| Formula | Symmetry | Case | experiment | Functional | Remark | Result |
|---|---|---|---|---|---|---|
| RbI | Fm-3m | in the unit cell of KI | unstrained RbI (Fm-3m): electron mass 0.72 m_e (polaron mass, low temperature, cyclotron resonance) | GLLB-SC | - | mean electron effective mass 0.35 m_e |
| Sn₂CGe | P6₃mc | (0001) in-plane biaxial strain of -1% | - | PBEsol | - | density of states within about 0.2 eV of the Fermi level 0.248 states/eV per atom; energy relative to the unstrained cell 2.064 meV/atom; mean in-plane stress, positive in tension -1.369 GPa |
| ZrMoN2 | P-3m1 | - | - | PET-OMat-S (machine-learned potential) | - | lowest optical phonon at the zone centre (negative if imaginary) 144.8 cm⁻¹ |
| S | P3₁21 | - | S (Fddd): bulk modulus 7.61 GPa (298 K) | PBEsol | doubtful | bulk modulus 12 GPa |
| Pb5Ge2Si5 | Pmm2 | - | - | PET-MAD-S 1.6 (machine-learned potential) | - | shear modulus (Hill average) 21.70 GPa; Young's modulus (Hill average) 57.22 GPa; Poisson's ratio (Hill average) 0.319; longitudinal speed of sound in a polycrystal 3.581 km/s; transverse speed of sound in a polycrystal 1.848 km/s; elastic Debye temperature 201.0 K |
| GaBP₂ | P-4m2 | - | - | PBEsol | doubtful: the gap is so narrow that the bands may be inverted | mean electron effective mass 0.25 m_e |
| Li₃InF₆ | Fm-3m | - | - | r2SCAN | - | volume 12.5 Å³/atom |
| TiWN₂ | R-3m | under 4.5 GPa pressure | - | PBEsol | - | volume 9.6 Å³/atom |
| TiO₂ | P4₂/mnm | in the unit cell of GeO₂ | unstrained TiO2 (rutile, P42/mnm): smallest direct gap 3.2 eV | GW (G₀W₀@PBE) | - | calculated smallest direct gap 3.374 eV |
| fluorite-type PtGa₂ | Fm-3m | in the unit cell of PtAl₂ | - | LAK | - | density of states within about 0.2 eV of the Fermi level 0.346 states/eV per atom; mean Fermi velocity 11.52 10⁵ m/s |
| KAuO5 | Ibam | - | - | MACE-MPA-0+D3(BJ) (machine-learned potential) | doubtful: it relaxed to a cell whose proportions differ from the given one's by over 8% | formation energy -0.35 eV/atom |
| InOCl | - | 2D sheet | - | PBEsol | - | ionization energy 7.65 eV |
| LaH₂F | P6/mmm | - | - | SevenNet-l3i5+D3(BJ) (machine-learned potential) | - | formation energy -1.71 eV/atom |
| rock-salt CsCl | Fm-3m | - | density 3.23 g/cm³ (halite type, high-temperature phase), a = 7.1 Å (rock-salt, high-temperature phase, above 445 C) | r2SCAN | - | density 3.248 g/cm³; mean distance to the nearest neighbour 3.504 Å; lattice constant a 7.008 Å; mean distance from the Cs site to its 6 nearest neighbours 3.504 Å |
| zinc-blende MgO | - | - | MgO (rock-salt, Fm-3m): band gap 7.8 eV (approximate) | GW (G₀W₀@LDA) | - | calculated band gap 6.13 eV |
| Bi₄Sn | I4/mmm | - | - | r2SCAN | doubtful: the k-mesh, or the interpolation on it, may be too coarse | density of states within about 0.2 eV of the Fermi level 0.587 states/eV per atom |